Computed values

Calculations on tetragonal Cd₄SnS₅ (I4/mmm, No. 139) with TASK yield a density of states within about 0.2 eV of the Fermi level of 0.063 states/eV per atom.